Simulation summary

Compound, Space group, Case, Theory, 900 K Seebeck coefficient when doped to 1e+18 carriers per cubic centimeter [μV K⁻¹], 900 K Seebeck coefficient when doped to 1e+19 carriers per cubic centimeter [μV K⁻¹], 900 K Seebeck coefficient when doped to 1e+20 carriers per cubic centimeter [μV K⁻¹]
ordered Ge0.125Si0.875O2, #152, conduction electrons, r2SCAN + SOC, -562, -365, -180